[scalar-relativistic r²SCAN] He + Pb system (two neutral atoms in free space), lowest-energy spin-unrestricted solution found: net number of unpaired spins (0.8 Å apart) = 2, net number of unpaired spins (0.9 Å apart) = 2, net number of unpaired spins (1 Å apart) = 2, net number of unpaired spins (1.1 Å apart) = 2, net number of unpaired spins (1.2 Å apart) = 2, net number of unpaired spins (1.3 Å apart) = 2
[scalar-relativistic MP2] Ir + Pt system (two neutral atoms in free space), lowest-energy spin-unrestricted solution found (remark: less sure, as one determinant describes the pair poorly; unlike r2SCAN's): net number of unpaired spins (2.2 Å apart) = 5
[scalar-relativistic r²SCAN] an isolated pair of neutral Na and Te atoms, lowest electronic state found, spin-unrestricted: net number of unpaired spins (0.7 Å apart) = 1, net number of unpaired spins (0.8 Å apart) = 1, net number of unpaired spins (0.9 Å apart) = 1, net number of unpaired spins (1 Å apart) = 1, net number of unpaired spins (1.1 Å apart) = 1, net number of unpaired spins (1.2 Å apart) = 1
[scalar-relativistic MP2] Ti + Ba system (two neutral atoms in free space), lowest-energy spin-unrestricted solution found (remark: less sure, as one determinant describes the pair poorly; unlike r2SCAN's): net number of unpaired spins (1.4 Å apart) = 2
[scalar-relativistic PBE0] H + Ca system (two neutral atoms in free space), lowest-energy spin-unrestricted solution found (remark: unlike r2SCAN's): net number of unpaired spins (0.125 Å apart) = 1
[scalar-relativistic r²SCAN] Cd + Pt system (two neutral atoms in free space), lowest-energy spin-unrestricted solution found: net number of unpaired spins (0.4 Å apart) = 2, net number of unpaired spins (0.45 Å apart) = 2, net number of unpaired spins (0.5 Å apart) = 2, net number of unpaired spins (0.6 Å apart) = 0.00, net number of unpaired spins (0.7 Å apart) = 0.00, net number of unpaired spins (0.8 Å apart) = 0.00
[scalar-relativistic r²SCAN] Ar + Sc system (two neutral atoms in free space), lowest-energy spin-unrestricted solution found: net number of unpaired spins (0.6 Å apart) = 3, net number of unpaired spins (0.7 Å apart) = 3, net number of unpaired spins (0.8 Å apart) = 5, net number of unpaired spins (0.9 Å apart) = 5, net number of unpaired spins (1 Å apart) = 5, net number of unpaired spins (1.1 Å apart) = 3
[scalar-relativistic r²SCAN] isolated neutral Kr–Kr diatomic system, lowest-energy spin-unrestricted solution found: net number of unpaired spins (0.3 Å apart) = 0.00, net number of unpaired spins (0.35 Å apart) = 0.00, net number of unpaired spins (0.45 Å apart) = 0.00, net number of unpaired spins (0.5 Å apart) = 0.00, net number of unpaired spins (0.6 Å apart) = 2, net number of unpaired spins (0.7 Å apart) = 2
[scalar-relativistic ωB97M-V] As + Nb system (two neutral atoms in free space), lowest-energy spin-unrestricted solution found (remark: unlike r2SCAN's): net number of unpaired spins (1.1 Å apart) = 0.00, net number of unpaired spins (1.5 Å apart) = 2
[scalar-relativistic r²SCAN] Ge + Zr system (two neutral atoms in free space), lowest-energy spin-unrestricted solution found: net number of unpaired spins (0.3 Å apart) = 0.00, net number of unpaired spins (0.35 Å apart) = 0.00, net number of unpaired spins (0.4 Å apart) = 0.00, net number of unpaired spins (0.45 Å apart) = 0.00, net number of unpaired spins (0.5 Å apart) = 0.00, net number of unpaired spins (0.6 Å apart) = 2
[scalar-relativistic LDA] Cr + Zn system (two neutral atoms in free space), lowest-energy spin-unrestricted solution found (remark: unlike r2SCAN's): net number of unpaired spins (1.3 Å apart) = 2, net number of unpaired spins (1.4 Å apart) = 4
[scalar-relativistic r²SCAN] Rh + Pt system (two neutral atoms in free space), lowest-energy spin-unrestricted solution found: net number of unpaired spins (0.4 Å apart) = 5, net number of unpaired spins (0.5 Å apart) = 1, net number of unpaired spins (0.6 Å apart) = 3, net number of unpaired spins (0.7 Å apart) = 3, net number of unpaired spins (0.8 Å apart) = 3, net number of unpaired spins (0.9 Å apart) = 3
[scalar-relativistic MP2] O + Ge system (two neutral atoms in free space), lowest-energy spin-unrestricted solution found (remark: unlike r2SCAN's): net number of unpaired spins (0.5 Å apart) = 0.00
[scalar-relativistic r²SCAN] Sr + Lu system (two neutral atoms in free space), lowest-energy spin-unrestricted solution found: net number of unpaired spins (0.8 Å apart) = 1, net number of unpaired spins (0.9 Å apart) = 1, net number of unpaired spins (1 Å apart) = 1, net number of unpaired spins (1.1 Å apart) = 1, net number of unpaired spins (1.2 Å apart) = 1, net number of unpaired spins (1.3 Å apart) = 3
[scalar-relativistic Hartree-Fock] Sn + La system (two neutral atoms in free space), lowest-energy spin-unrestricted solution found (remark: unlike r2SCAN's): net number of unpaired spins (0.6 Å apart) = 5, net number of unpaired spins (0.8 Å apart) = 5, net number of unpaired spins (2.4 Å apart) = 3, net number of unpaired spins (2.6 Å apart) = 5
[scalar-relativistic CCSD(T)] an isolated pair of neutral Ne and Sr atoms, lowest electronic state found, spin-unrestricted (remark: unlike r2SCAN's): net number of unpaired spins (0.3 Å apart) = 2, net number of unpaired spins (0.35 Å apart) = 2, net number of unpaired spins (0.4 Å apart) = 2, net number of unpaired spins (0.45 Å apart) = 2, net number of unpaired spins (0.5 Å apart) = 2, net number of unpaired spins (0.6 Å apart) = 2
[scalar-relativistic LDA] Be + Sb system (two neutral atoms in free space), lowest-energy spin-unrestricted solution found (remark: unlike r2SCAN's): net number of unpaired spins (2.2 Å apart) = 1
[scalar-relativistic ωB97M-V] an isolated pair of neutral Ar and Ru atoms, lowest electronic state found, spin-unrestricted (remark: unlike r2SCAN's): net number of unpaired spins (0.4 Å apart) = 0.00, net number of unpaired spins (1 Å apart) = 0.00, net number of unpaired spins (2.2 Å apart) = 2
[scalar-relativistic r²SCAN] Cr + La system (two neutral atoms in free space), lowest-energy spin-unrestricted solution found (remark: spin-contaminated, so the true ground state's may differ): net number of unpaired spins (0.4 Å apart) = 1, net number of unpaired spins (2 Å apart) = 3, net number of unpaired spins (2.2 Å apart) = 3
[scalar-relativistic LDA] an isolated pair of neutral Al and Mo atoms, lowest electronic state found, spin-unrestricted (remark: unlike r2SCAN's): net number of unpaired spins (1.2 Å apart) = 1
[scalar-relativistic r²SCAN] Si + Lu system (two neutral atoms in free space), lowest-energy spin-unrestricted solution found: net number of unpaired spins (0.25 Å apart) = 1, net number of unpaired spins (0.3 Å apart) = 1, net number of unpaired spins (0.35 Å apart) = 3, net number of unpaired spins (0.4 Å apart) = 3, net number of unpaired spins (0.45 Å apart) = 3, net number of unpaired spins (0.5 Å apart) = 3
[scalar-relativistic LDA] Kr + Ba system (two neutral atoms in free space), lowest-energy spin-unrestricted solution found (remark: unlike r2SCAN's): net number of unpaired spins (1.3 Å apart) = 2, net number of unpaired spins (1.6 Å apart) = 0.00
[scalar-relativistic ωB97M-V] Zn + Sb system (two neutral atoms in free space), lowest-energy spin-unrestricted solution found (remark: unlike r2SCAN's): net number of unpaired spins (0.35 Å apart) = 3
[scalar-relativistic r²SCAN] an isolated pair of neutral Be and Hf atoms, lowest electronic state found, spin-unrestricted: net number of unpaired spins (0.15 Å apart) = 4, net number of unpaired spins (0.2 Å apart) = 4, net number of unpaired spins (0.25 Å apart) = 4, net number of unpaired spins (0.3 Å apart) = 2, net number of unpaired spins (0.35 Å apart) = 0.00, net number of unpaired spins (0.4 Å apart) = 0.00